Computed values

With PBEsol ΔSCF on r²SCAN+rVV10 geometries, we obtain for a surface Zr atom (bonded to 6 O, and to O of the adsorbate; 1.1 Å below the adsorbate-free surface's top heavy atom) beside reacted SOCl2 (split into ClOS (on O and Zr) and Cl (on Zr)) on bare monoclinic ZrO2(-111) (coverage 0.75 per nm²) (remark: its lab check passed, but had no case like this; other products may be lower; less sure for a transition metal in a compound) a core-level Zr 3d5/2 binding-energy shift (relative to the substrate's own line) of 0.19 eV.
Calculations on GaAlAs2 (P-4m2) with Si on 1.56% of the As sites (3.4×10²⁰ cm⁻³) (ordered alloy, periodic array of neutral dopants, at the undoped r2SCAN lattice, no spin-orbit coupling) with TASK on r²SCAN geometries (remark: not checked against measurements) yield a Fermi level below the valence band edge of 0.120 eV and a Fermi level below the conduction band edge of 2.048 eV.
Calculations on the magnesium-boron pair (MgSi–BC) in 4H-SiC (on the quasi-cubic site of C and the quasi-cubic site of Si, net spin 0 μB at charge -1 and 1 μB at charge -2, in a metastable form at charge -1) with HISS (remark: such values missed their lab check) yield a relaxation energy (charge -1, from the geometry of charge -2) of 0.47 eV, a Huang Rhys factor (charge -1, from the geometry of charge -2) of 6.7, an effective phonon energy (charge -1, along the -1/-2 configuration coordinate) of 63 meV, a relaxation energy (charge -2, from the geometry of charge -1) of 0.51 eV, a Huang Rhys factor (charge -2, from the geometry of charge -1) of 6.8 and an effective phonon energy (charge -2, along the -1/-2 configuration coordinate) of 69 meV.
Calculations on a Ge atom (bonded to 3 Ge at 2.53 to 2.62 Å; 0.0 Å from the defect's centre; 1.1 Å into the Ge from the interface) at a Ge dangling bond (backed by three Ge) (charge -1; 1.1 Å into the Ge from the interface) in a stack of GeO₂ film on the Ge(001) substrate with r²SCAN ΔSCF on HSE06 geometries (remark: atoms' shifts narrowly missed their lab check; one small model of the interface) yield a core-level Ge 2p binding-energy shift (relative to the same atom without the defect) of -0.88 eV.
With HSE06 on r²SCAN geometries, we obtain for an O atom (bonded to 1 In and 2 Ga; 3.36 Å from the defect) at interstitial H (charge -1; as a hydroxyl; nearest metals Ga at 2.6 Å, Ga at 2.6 Å, Ga at 2.8 Å, Ga at 2.8 Å and In at 3.0 Å) in amorphous In-Ga oxide (In:Ga = 1:5) (remark: such values missed their lab check; a learned potential made the glass; the structure isn't a minimum in HSE06; metals trap two of the electrons, and in HSE06 such forms are almost never as stable as charge +1; includes a lasting rearrangement of the glass) a quadrupole coupling C_Q of ¹⁷O of 4.36 MHz.
Calculations on the nearest metal to an H on metal at an O vacancy holding one H (charge +1) in amorphous phase of In-Ga-Zn-O with 5:1:6 cation stoichiometry with r²SCAN (remark: such values missed their lab check; a learned potential made the glass) yield a size of the quadrupole coupling C_Q of ⁷¹Ga (mean over 6 sites where that is Ga) of 16.3 MHz, a size of the quadrupole coupling C_Q of ⁷¹Ga (lowest of 6 sites where that is Ga) of 13.5 MHz, a size of the quadrupole coupling C_Q of ⁷¹Ga (highest of 6 sites where that is Ga) of 20.4 MHz and a scatter (1σ) of the size of the quadrupole coupling C_Q of ⁷¹Ga (over 6 sites where that is Ga) of 2.6 MHz.
Calculations on the gas-phase protolysis Ir(MeCp)(cod) + N2H4 → Ir(NH2NH)(cod) + MeCpH (MeCpH: 1-methylcyclopentadiene, cod: 1,5-cyclooctadiene) with PBE0-D3(BJ)//ωB97X-D3(BJ) (remark: the same calculation in ωB97M-V missed its lab check on activation energies; the saddle lies below the separated products) yield an activation enthalpy at 298 K (from separated reactants, singlet path) of 112.4 kJ/mol.
Calculations on an ordered monolayer of the carboxylic acid C19H38O2 (R-COOH → RCOO* + ½ H2, R = octadecyl) on bare β-Mo2N(001) (5.54 molecules per nm², 1 per cell) with rev-vdW-DF2 (remark: not checked against measurements; r2SCAN+rVV10's magnetism here may be an artefact) yield a work function of the uncoated surface of 4.13 eV.
With RPBE//rev-vdW-DF2, we obtain for the reaction AlCl3* → AlCl2* + Cl* on Al-terminated RuAl(100) precovered with 1.9 tmm per nm² (1.07 nm² cell, tmm: trimethylenemethane) (remark: the saddle has no imaginary mode on a rigid slab; the saddle is mainly another motion than the bond's breaking) an activation barrier from the adsorbed reactant of 1.25 eV and an energy of the transition state relative to the gas-phase reactant of -0.06 eV.
Calculations on a C atom (in C4H10AlO; bonded to 3 H and C; one of 2 alike) of the adsorbed product of the step N-H* + AlMe2(OiPr) → N-AlMe(OiPr)* + CH4 on α-cristobalite SiO₂(101) with a surface NH₂ density of 4.9 nm⁻² (coverage 0.61 per nm²) with r²SCAN on r²SCAN+rVV10 geometries (remark: one of several forms of this termination; the surface is metastable, as it has a lower form; the product may have lower forms) yield a Bader charge of C (ground state) of 0.02 e, a Bader charge of C (with the core hole, counting its charge) of -1.06 e, an adsorbate's gain of Bader electrons with the core hole (which overstates the charge transfer) of 0.06 and a range of the initial-state C 1s shifts over the like atoms (highest less lowest) of 0.07 eV.
With HSE06, we obtain for the sodium-nitrogen pair (NaZn–NO) in wurtzite ZnO (charge +2, spin 1, about C1 symmetry, nucleus: Zn with 3 O at 1.93 Å and 1 N at 2.08 Å, 2.08 Å from the atom with the most spin) (remark: the isotropic part lacks core polarization) a principal ⁶⁷Zn hyperfine value (smallest in size) of 3.08 MHz, a principal ⁶⁷Zn hyperfine value (middle in size) of 3.83 MHz and a principal ⁶⁷Zn hyperfine value (largest in size) of 13.3 MHz.
With r²SCAN, we obtain for an In atom (bonded to 5 O; 3.95 Å from the defect) at interstitial H (charge -1; as H on metal; nearest metals Zn at 1.6 Å, Zn at 1.8 Å, Zn at 2.9 Å, In at 2.9 Å and In at 3.1 Å) in amorphous In-Zn oxide (In:Zn = 2:1) (remark: such values missed their lab check, which had only other elements; a learned potential made the glass; usually not the lowest form at this charge) a quadrupole coupling C_Q of ¹¹⁵In of 437 MHz and a field-gradient asymmetry η of 0.20.
Calculations on platinum substituting for gallium (PtGa) in cubic GaP (with the pure elements as reservoirs) with rev-vdW-DF2 with HSE06 band edges (remark: not checked against measurements) yield a formation energy with Fermi level in mid gap of 1.51 eV and a most stable charge with Fermi level in mid gap of -1 e.
Calculations on Ni3Si in Pm-3m (L12 structure, in tension along [110], other stresses relaxed) with r²SCAN yield a Young's modulus (at small strain) of 327 GPa.
With r²SCAN ΔSCF, we obtain for an In atom (with a share of the trapped electrons; neighbours O at 2.11, 2.15, 2.24 and 2.38 Å; nearest metal In at 3.15 Å; 2.01 Å from the defect) at an O vacancy (charge 0; the missing O was bonded to 4 In; nearest metals In at 2.0 Å, In at 2.1 Å, In at 2.3 Å, In at 2.8 Å and In at 3.4 Å) in amorphous In₂O₃ (a-In₂O₃) (remark: not checked against measurements; a learned potential made the glass; the structure isn't a minimum in HSE06; it may ionize in a larger cell) a core-level In 3d binding-energy shift (relative to its element's mean in the defect-free film) of -0.16 eV.
Calculations on the reaction SiH4* → SiH3* + H* on Si-terminated NbSi2(10-12) precovered with 7.8 CH3O per nm² (1.53 nm² cell) with optB88-vdW//rev-vdW-DF2 (remark: the same calculation in rev-vdW-DF2 missed its lab check on clean surfaces' barriers; the surface itself rearranges; the layer rearranges into a higher form than its reference, and a lower one may exist; no saddle was found on the path) yield an energy of the proposed path's top above the separately adsorbed products of 0.39 eV and an energy of the proposed path's top relative to the gas-phase reactant of 0.48 eV.
Calculations on the reaction SiH(CH3)3* → SiH(CH3)2* + CH3* on Mo(110) precovered with 7.1 CH3 per nm² (1.12 nm² cell) with rev-vdW-DF2 (remark: this method missed its lab check on clean surfaces' barriers; the layer rearranges into a higher form than its reference, and a lower one may exist; only an estimate, as no saddle converged) yield an activation barrier from the adsorbed reactant of 2.17 eV, an energy of the transition state relative to the gas-phase reactant of 1.82 eV and an energy of the transition state less that on the clean surface, both relative to the gas of 1.57 eV.
With PBE0-D3(BJ)/SMD//B3LYP-D4 with no outer waters, we obtain for the aqueous conversion of [Au(SO4)2(H2O)2]⁻ (square planar, singlet, ligand bound by 2 sulfuryl O) to [Au(HSO4)(SO4)(OH)(H2O)]⁻ (square planar, singlet, ligand bound by 2 sulfuryl O, protonated at sulfuryl O) (balanced by liquid water; ligand, in any protonation state: sulfate) (remark: not checked against measurements) a standard Gibbs energy change at 25 °C of 2.0 kJ/mol.
With B3LYP-D4/C-PCM with no outer waters, we obtain for aqueous [La(H2PO4)2(H2O)7]⁺ (tricapped trigonal prismatic, singlet, ligand bound by 2 phosphoryl O, protonated at phosphoryl O ×4; ligand, in any protonation state: phosphate) a shortest bond length from La to the ligand's phosphoryl O of 2.541 Å, a longest bond length from La to the ligand's phosphoryl O of 2.567 Å, a shortest bond length from La to water of 2.652 Å and a longest bond length from La to water of 2.748 Å.
Calculations on gaseous S(OMe)2 (name: dimethoxosulfur) with G0W0@ωB97X-D3(BJ)//ωB97X-D3(BJ) yield a binding energy of occupied level 7 (counted from the highest, with levels of like energy grouped) of 15.7 eV, a binding energy of occupied level 8 (counted from the highest, with levels of like energy grouped) of 16.3 eV, a binding energy of occupied level 9 (counted from the highest, with levels of like energy grouped) of 16.6 eV and a binding energy of occupied level 10 (counted from the highest, with levels of like energy grouped) of 17.4 eV.
With r²SCAN+rVV10, we obtain for the reaction Si-O + CH3OH → Si-OCH3 + H-O of one molecule with one Si-O bond in methyl-terminated OSG (SiCOH) with Me/Si ≈ 0.33 (Si₃₀C₁₀O₅₅H₃₀ cell) (lowest found in a search over such bonds) (remark: this method missed its lab check on reaction energies; the glass is a bond-switching model) a reaction energy (from the free gas and the empty glass, negative if favourable) of -0.80 eV.
Calculations on an ordered monolayer of the amine C4H11N (R-NH2 → RNH2*, R = butyl) on (10-10) face of bare ruthenium (3.49 molecules per nm², 2 per cell) with optB88-vdW on rev-vdW-DF2 geometries (remark: this kind of calculation missed its lab check; such changes were mostly too negative; noisy by about 0.05 eV) yield a change in work function on coating of -2.62 eV.
With rev-vdW-DF2, we obtain for the reaction Ir(cod)(Cp)* + O* → Ir(cod)* + cyclo[CH(O)CHCHCHCH]* on Ir(100) (cod: 1,5-cyclooctadiene) (remark: this method missed its lab check; the path may rise further; the barrier may be too low, as DFT didn't follow the whole path; only an estimate, as no saddle converged) an activation barrier from the separately adsorbed reactants of 0.15 eV.
Calculations on an O atom (neighbours Ga at 1.83 Å (which has 3 O), Ga at 1.88 Å (4 O), Zn at 2.01 Å (4 O); 1.74 Å from the defect) at an O vacancy (charge 0; the missing O was bonded to 1 In, 1 Ga and 1 Zn; nearest metals Zn at 2.1 Å, In at 2.3 Å, Ga at 2.5 Å, Ga at 2.6 Å and Zn at 3.2 Å) in amorphous phase of In-Ga-Zn-O with 3:2:1 cation stoichiometry (1 eV broadening, energy scale calibrated to ZnO's measured peak) with LAK with a full core hole on r²SCAN geometries (remark: not checked against measurements; a learned potential made the glass) yield a peak cross-section of the O K-edge absorption (1st of 4 peaks) of 0.80 Mb, a peak cross-section of the O K-edge absorption (2nd of 4 peaks) of 0.99 Mb, a peak cross-section of the O K-edge absorption (3rd of 4 peaks) of 0.57 Mb and a peak cross-section of the O K-edge absorption (4th of 4 peaks) of 0.50 Mb.